First-principles data

Within r2SCAN, LaPd2Ga5 in Immm is found to have an interband part of Im ε(ω) at a photon energy of 3 eV of 13 and an interband part of Im ε(ω) at a photon energy of 5 eV of 7.2.
Within r2SCAN, V$_{3}$MnRu$_{2}$ in P4/mmm, #123 is found to have an interband part of Im ε(ω) at a photon energy of 0.5 eV of 74, an interband part of Im ε(ω) at a photon energy of 0.75 eV of 41, an interband part of Im ε(ω) at a photon energy of 1 eV of 32, an interband part of Im ε(ω) at a photon energy of 1.25 eV of 34, an interband part of Im ε(ω) at a photon energy of 1.5 eV of 28 and an interband part of Im ε(ω) at a photon energy of 2 eV of 31.
CaPtAuIn$_{2}$ in P4/nmm, #129 was studied in r2SCAN, where its interband part of Im ε(ω) at a photon energy of 0.5 eV equals 88, its interband part of Im ε(ω) at a photon energy of 0.75 eV equals 60, its interband part of Im ε(ω) at a photon energy of 1 eV equals 42, its interband part of Im ε(ω) at a photon energy of 1.25 eV equals 25, its interband part of Im ε(ω) at a photon energy of 1.5 eV equals 17 and its interband part of Im ε(ω) at a photon energy of 2 eV equals 9.9.
Mg2InGe in P21/m was studied in r2SCAN, where its interband part of Im ε(ω) at a photon energy of 0.5 eV equals 28, its interband part of Im ε(ω) at a photon energy of 0.75 eV equals 28, its interband part of Im ε(ω) at a photon energy of 1 eV equals 34, its interband part of Im ε(ω) at a photon energy of 1.25 eV equals 37, its interband part of Im ε(ω) at a photon energy of 1.5 eV equals 34 and its interband part of Im ε(ω) at a photon energy of 2 eV equals 38.
Sr$_{2}$Rh$_{3}$CuBi$_{4}$ in P$\bar{4}$m2, #115 was studied in r2SCAN+rVV10, where its interband part of Im ε(ω) at a photon energy of 0.5 eV equals 55, its interband part of Im ε(ω) at a photon energy of 0.75 eV equals 37, its interband part of Im ε(ω) at a photon energy of 1 eV equals 27, its interband part of Im ε(ω) at a photon energy of 1.25 eV equals 20, its interband part of Im ε(ω) at a photon energy of 1.5 eV equals 16 and its interband part of Im ε(ω) at a photon energy of 2 eV equals 9.5.
W3Ru3Pt2 in Pmmm was studied in r2SCAN, where its interband part of Im ε(ω) at a photon energy of 0.5 eV equals 91, its interband part of Im ε(ω) at a photon energy of 0.75 eV equals 84, its interband part of Im ε(ω) at a photon energy of 1 eV equals 67, its interband part of Im ε(ω) at a photon energy of 1.25 eV equals 51, its interband part of Im ε(ω) at a photon energy of 1.5 eV equals 45 and its interband part of Im ε(ω) at a photon energy of 2 eV equals 39.
MgPd$_{2}$Sn$_{2}$ in Pmmn, #59 was studied in r2SCAN, where its interband part of Im ε(ω) at a photon energy of 3 eV equals 8.9 and its interband part of Im ε(ω) at a photon energy of 5 eV equals 7.5.
Within r2SCAN, Pd$_{2}$IrTe$_{2}$ in Ibam, #72 is found to have an interband part of Im ε(ω) at a photon energy of 0.5 eV of 53, an interband part of Im ε(ω) at a photon energy of 0.75 eV of 35, an interband part of Im ε(ω) at a photon energy of 1 eV of 22, an interband part of Im ε(ω) at a photon energy of 1.25 eV of 25, an interband part of Im ε(ω) at a photon energy of 1.5 eV of 24 and an interband part of Im ε(ω) at a photon energy of 2 eV of 20.
Within r2SCAN, WMo$_{4}$Cr in P4/mmm, #123 is found to have an interband part of Im ε(ω) at a photon energy of 3 eV of 25 and an interband part of Im ε(ω) at a photon energy of 5 eV of 20.
Within r2SCAN+rVV10, ZrInBi in P4/nmm is found to have an interband part of Im ε(ω) at a photon energy of 3 eV of 18 and an interband part of Im ε(ω) at a photon energy of 5 eV of 8.2.
Within r2SCAN, Cs$_{2}$RbAg$_{2}$F$_{7}$ in I4/mmm, #139 is found to have an interband part of Im ε(ω) at a photon energy of 0.5 eV of 6.3, an interband part of Im ε(ω) at a photon energy of 0.75 eV of 15, an interband part of Im ε(ω) at a photon energy of 1 eV of 6.9, an interband part of Im ε(ω) at a photon energy of 1.25 eV of 3.1, an interband part of Im ε(ω) at a photon energy of 1.5 eV of 0.97 and an interband part of Im ε(ω) at a photon energy of 2 eV of 0.37.
Mg2As in I4/mmm was studied in r2SCAN, where its interband part of Im ε(ω) at a photon energy of 3 eV equals 16 and its interband part of Im ε(ω) at a photon energy of 5 eV equals 12.